We ran DFT-HSE06 on Al on Hf's site next to F on O's site in HfO2 in Pca21 (charge +1, spin 1/2, on the O site with 3 Hf at a mean 2.10 Å, about C1 symmetry) (remark: a lower, rearranged state exists; the electron may be partly the host's own) and found that its net spin on all the Al atoms is -0.01 electrons, its net spin on all the F atoms is 0.00 electrons, its net spin on all the Hf atoms is -0.01 electrons and its net spin on all the O atoms is 1.03 electrons.